K2PbSnCl6 (R3, No. 146)
functional: r2SCAN+rVV10 shifted to the HSE06 gap
refractive index at 589 nm (E ⊥ c): 1.98
index of refraction along c at a wavelength of 589 nm: 1.93

La6Co2In (Immm)
functional: r2SCAN
bulk resistivity times mean free path along the axis where the product is largest: 35.9 ×10⁻¹⁶ Ω m²

Mg2Mn3O8 (Pmn21, No. 31)
functional: r2SCAN+U
single-crystal elastic constant C11: 336 GPa
single-crystal elastic constant C12: 113 GPa
single-crystal elastic constant C13: 90.0 GPa
single-crystal elastic constant C22: 320 GPa
single-crystal elastic constant C23: 95.1 GPa
single-crystal elastic constant C33: 205 GPa

Pr3SbO7 (Cmcm, No. 63)
functional: r2SCAN
Pr 5d orbital occupancy per atom: 1.2
occupied Pr 5d band center relative to the valence band maximum: -2.20 eV
Sb 5s orbital occupancy per atom: 0.7
occupied Sb 5s band center relative to the valence band maximum: -7.82 eV
Sb 5p orbital occupancy per atom: 1.1
occupied Sb 5p band center relative to the valence band maximum: -4.39 eV

NiPt8Cu2 (C2/m, No. 12)
functional: r2SCAN
abs(m_spin) on Ni (SOC): 1.06 Bohr magnetons
total spin magnetization with SOC: 1.62 μB per formula unit

LaRh4Cu (P-6m2, No. 187)
functional: r2SCAN
plasma energy ħω_p: 4.13 eV
Fermi velocity vF (rms): 3.51 ×10⁵ m/s
λ × ρ0: 11.6 ×10⁻¹⁶ Ω m²
lowest Drude plasma frequency: 2.97 eV
plasma frequency along the direction where it is highest: 4.60 eV
resistivity scaling figure of merit ρλ for the best axis: 10.1 ×10⁻¹⁶ Ω m²

Ti3Rh2Pd (P4/mmm, No. 123)
functional: r2SCAN
remark: metallic, and in good metals electrons carry most of the heat
ratio of bulk to shear moduli (K/G): 2.92
longitudinal elastic wave velocity (vl): 5.61 km s⁻¹
speed of sound (transverse waves): 2.72 km s⁻¹
average sound velocity: 3.05 km s⁻¹
Debye temperature: 368 K
minimum lattice thermal conductivity κ_min: 1.0 W/m-K

Pd8Bi4Se (Pmm2, No. 25)
functional: r2SCAN
Vzz(Se): 8.98 ×10²¹ V/m²
asymmetry parameter η of the Se EFG tensor: 0.05